Simulation summary

RPBE predicts that W_4 cluster adsorbed on Ta(110) (most stable configuration found, no reaction with the surface) (remark: the same calculation in r2SCAN+rVV10 missed its lab check) has a binding energy per atom against isolated adatoms (positive if bound) of 0.55 eV, an energy to detach one atom as an isolated adatom of 1.02 eV, an energy per atom relative to the bulk metal of 1.02 eV, a binding energy per atom against free atoms (positive if bound) of 6.63 eV and an energy to split into adsorbed clusters of 2 and 2 atoms of 1.32 eV.

r2SCAN+rVV10 predicts that one Ga atom on free-standing monolayer 1H-WS2 with one S vacancy in the upper face (remark: this method missed its lab check) has a binding energy (at its deepest site, against the free atom, positive if bound) of 2.28 eV, an energy relative to the free atom (at the transition state for passing through) of 3.31 eV, an energy relative to bulk Ga (at its deepest site) of 0.75 eV, an energy relative to bulk Ga (at the transition state for passing through) of 6.34 eV, an energy relative to an adatom on the pristine sheet (at its deepest site) of -1.32 eV and an energy relative to an adatom on the pristine sheet (at the transition state for passing through) of 4.27 eV.

RPBE at r2SCAN's lattice predicts that a pair made of a C-for-O substitution and an Al-for-Si substitution in alpha-quartz SiO2 (charge state +3, C1 symmetry) (remark: the structure may be metastable in r2SCAN) has a bond length C-O (at the defect) of 1.126 Å.

B2GP-PLYP-D3(BJ)//ωB97X-D3(BJ) gives the gas-phase dissociative electron attachment e⁻ + c-C4F8O → C4F7O (SMILES F[C]1OC(F)(F)C(F)(F)C1(F)F) + F⁻ (parent molecule: octafluorotetrahydrofuran) (remark: not checked against measurements) a thermochemical threshold energy at 0 K of 1.72 eV.

HSE06 (partly with r2SCAN force constants) + T-matrix and Boltzmann transport gives La on Al's site in α-Al2O3 (space group R-3c) (neutral, La relaxed off the site, 1e20 defects/cm³) (remark: the same calculation in r2SCAN missed its lab check) a mean phonon-defect scattering rate from the mass change alone (2 THz) of 1.9 ns⁻¹, a mean phonon-defect scattering rate from the mass change alone (3 THz) of 20 ns⁻¹, a mean phonon-defect scattering rate from the mass change alone (4 THz) of 240 ns⁻¹, a mean phonon-defect scattering rate from the mass change alone (6 THz) of 110 ns⁻¹, a mean phonon-defect scattering rate from the mass change alone (8 THz) of 73 ns⁻¹ and a mean phonon-defect scattering rate from the mass change alone (12 THz) of 42 ns⁻¹.

rev-vdW-DF2 gives isolated Hf adatom on an unsupported 1T-PtSe2 monolayer a most stable charge with Fermi level in mid gap of 0.00 e.

DFT (r2SCAN) predicts that the oxygen vacancy (V_O) close to the interface of arsenic-terminated In0.5Ga0.5As(001) with Al2O3 (1.0 Å into the amorphous Al2O3 from interface 1, the upper As-terminated (001) face of In0.5Ga0.5As against Al2O3, total charge 0, reaction: the O vacancy + H2 → 2 H on its cations) (remark: one path at one site in one model; the products have a lower arrangement; not checked against measurements) has a reverse barrier of 1.30 eV and a reaction energy (final less initial state) of -0.78 eV.

rev-vdW-DF2 predicts that a bilayer of H-WSTe (Te-W-S from the bottom) on WSe2 in AbA CbC stacking (sites lettered from the bottom, anions in capitals, strained to a common lattice) (remark: not checked against measurements) has a valence band maximum relative to the vacuum above of -6.014 eV and a conduction band minimum relative to the vacuum above of -5.093 eV.

HSE06 on r2SCAN geometries gives a Ga atom (bonded to 5 O at 1.89 to 2.06 Å) in a-InGaZnO4 cooled at a rate of 270 × 10¹² K/s (defect-free quenched configuration #2) (remark: such values missed their lab check; a learned potential made the glass) a quadrupole coupling C_Q of ⁷¹Ga of -21.7 MHz.

hybrid DFT (HSE06) predicts that CuCo2S4 (space group Fd-3m) (DFT-r2SCAN optimised crystal structure) has a product ρλ of resistivity and mean free path (constant mean free path) of 20.6 ×10⁻¹⁶ Ω m².

ωB97X-D3(BJ) gives gas-phase silyl group transfer between Al(CH3)2Cl and SiHCl3 producing Al(SiCl3)(CH3)Cl and CH4 a Al-C distance (reacting bond in the first reactant) of 1.94 Å, a Al-C Mayer bond order (reacting bond in the first reactant) of 1.10, a Hirshfeld charge on the Al in the first reactant of 0.58 e, a H-Si distance (reacting bond in the second reactant) of 1.47 Å and a H-Si Mayer bond order (reacting bond in the second reactant) of 0.94.

DFT-PBEsol gives a perovskite cell of 8 CaTiO3 units with 1 of its titanium atoms replaced by hafnium (stress-free, space group P1, pseudocubic axes a ≤ b ≤ c) (remark: not checked against measurements) a lattice constant a of 3.819 Å, a lattice constant b of 3.834 Å, a lattice constant c of 3.838 Å, a volume per formula unit of 56.18 Å³, a mean bond angle at the anions that join octahedra of 152.4 degrees and a largest deviation of a cell angle from 90° of 1.2 degrees.